Computed values

MACE-MPA-0 (machine-learned potential) run on (100) VMoTiO6 surface (P42nm, no. 102), 4.7 Å film finished: surface energy γ = 0.83 J m-2
r2SCAN+D3(BJ)+SOC run on (11-20) WTa2TiN4 surface (P3m1, no. 156), 7.2 Å film (remark: doubtful: it includes the strain energy of another functional's geometry) finished: surface energy γ = 3.51 J m-2